We ran r²SCAN+rVV10 on PtTeO3 (P21/m) and found that its mean distance from Pt to its 4 nearest neighbours is 2.013 Å.